First-principles data

DFT (r2SCAN) gives nitrogen-doped silicon (Fd-3m) with a substitutional dopant concentration of 2.3×10²⁰ cm⁻³ (0.463 at.%) (neutral dopants in a periodic supercell, lattice constants fixed at the undoped r2SCAN values, 3m site symmetry) (remark: not checked against measurements; another form is close in energy, and other methods may prefer it) a calculated lattice-strain component of ΔE_g upon doping of -0.007 eV.

PBEsol on r2SCAN geometries gives In migration by the vacancy mechanism in VN [P-6m2] (on V's site, paired with a vacancy of V) (remark: not checked against measurements; a structure wasn't relaxed in its final electronic state; activation energies built on it missed their lab check) an in-plane migration barrier, (001) plane of 2.76 eV, an upper bound on the 3D migration barrier of 3.01 eV and a maximum saddle-point energy of the dopant-moving jumps, with the lowest dopant–vacancy pair as zero of 1.48 eV.

ωB97M(2) with measured sublimation enthalpies gives the reaction 1/2 Al(CH3CH(CH2)CH3)3(g) + IrCl(CO)3(g) → Ir(s) + 1/2 Al(CH3CH(CH2)CH3)Cl2(g) + CH3C(CH2)CH3(g) + 3 CO(g) + 1/2 H2(g) (remark: the same calculation in ωB97M-V missed its lab check) a change in enthalpy on reaction, ΔH, at 298 K of 1.35 eV.

rev-vdW-DF2 predicts that the band of the symmetric N-H stretch of weakly hydrogen-bonded NH2 bonded to Si (4 modes per cell) at the reacting site before the step N-H* + HfCl4 → N-HfCl3* + HCl on β-Si3N4(0001) with 6.0 NH2 and 6.0 NH per nm² (1.5 nm² cell) (remark: such values missed their lab check in r2SCAN+rVV10) has an intensity-weighted centroid of the harmonic frequencies of 3392 cm^-1.

hybrid DFT (HSE06) gives interstitial H near the SiO2/GaN(1-100) interface (2.1 Å into the amorphous SiO2 from interface 1, bonded to 1 O at charge +1, bonded to 1 Ga at charge -1, Fermi level at the VBM of GaN, against H2 molecules) (remark: one site in one model; its depth differs with its charge; not checked against measurements) a defect formation energy in charge state -1 of 4.53 eV.

LAK on r2SCAN geometries predicts that an O atom (neighbours Zn at 2.04 Å (which has 4 O), In at 2.07 Å (5 O), In at 2.11 Å (5 O), Zn at 2.15 Å (4 O); 3.03 Å from the defect) at interstitial H (charge -1; as H on metal; nearest metals Zn at 1.6 Å, Zn at 2.4 Å, In at 2.7 Å, In at 3.3 Å and In at 3.4 Å) in amorphous In-Zn oxide (In:Zn = 2:1) (remark: such values missed their lab check; a learned potential made the glass; usually not the lowest form at this charge) has a C_Q (e²qQ/h) of ¹⁷O of 2.86 MHz and an EFG asymmetry parameter η of 0.72.

r2SCAN+rVV10 predicts that a shorted MIM capacitor with a wurtzite Al0.67Sc0.33N(0001) dielectric and Mo(110) electrodes (8 cation planes thick, ordered alloy with zigzag chains of the rarer cation, bcc Mo strained to fit the film, abrupt single-domain model, with W in place of the metal of the electrode's first plane at its top interface, polarized away from the top interface, planes counted from the interface that the polarization points away from) (remark: not checked against measurements) has an electronic density of states D(E_F) in cation layer 7 of 0.011 per eV per cation and an electronic density of states D(E_F) in cation layer 8 of 0.054 per eV per cation.

DD-RSH-CAM predicts that a substitutional Ce impurity at the Ta site in Aurivillius-phase strontium bismuth tantalum oxide [Cmc21] has a minimum Ce–O interatomic distance in charge state +1 of 2.11 angstrom, a Ce off-site displacement, q = +1 of 0.26 angstrom, a minimum Ce–O interatomic distance in charge state -1 of 2.10 angstrom and a Ce off-site displacement, q = -1 of 0.14 angstrom.

HISS gives an In dangling bond (backed by two P and one O) near the interface of Al2O3 on In-terminated InP(001) (0.4 Å into the InP from interface 2, the lower cation-terminated (001) face of InP against Al2O3, total charge 0, reaction: In-H + H′2 → In-H′ + HH′) (remark: one path at one site in one model; not checked against measurements) an E_a (forward) of 0.77 eV.

PBEsol ΔSCF on r2SCAN+rVV10 geometries predicts that a surface O atom (bonded to H and Ta, and to Al of the adsorbate; 2.2 Å below the adsorbate-free surface's top heavy atom) beside the adsorbed product of the step O-AlEt2* + H2O → O-AlEt(OH)* + C2H6 (earlier: AlEt3 monomer binds at O-H and loses Et as C2H6) on amorphous Ta2O5 with a surface OH density of 4.7 nm⁻² (surface concentration Γ = 0.79 nm⁻²) (remark: its lab check passed, but had no case like this; one small patch, and a learned potential made the glass; the surface is metastable, as it has a lower form; the product may have lower forms) has a BE(O 1s) relative to E_vac of the surface prior to adsorption (single-line experimental calibration) of 536.59 eV and an O 1s chemical shift referenced to the substrate's own O 1s line of 1.24 eV.

HSE06 at r2SCAN's lattice gives a substitutional Ga impurity at the Si site next to a substitutional Mg impurity at the Si site in 4H-carborundum (4H, q = -1, Cs symmetry) (remark: the ground state's spin is unsure) an average distance between the defect Mg atom and 4 neighboring C atoms of 2.104 angstrom.

LDA on r2SCAN+rVV10 geometries predicts that the O_i defect at the (100)-oriented 180° wall in ferroelectric orthorhombic (Pca2₁) HfO2 (tetragonal pattern reversed, polar layers in register, charge -2, defect at (0, 0, 0.5) in the non-polar parent cell, one defect per 51 Å² of wall) (remark: not checked against measurements; the interstitial leaves its cage as the wall passes; the defect changes its form as the wall passes; a layer can be half reversed, so the wall's places are only nominal; the extra O can hold its layer partly reversed; the wall slides freely from some places; uncorrected for its images' field, which can attract the wall) has a binding energy of the defect to the domain wall, positive for attraction of 0.388 eV.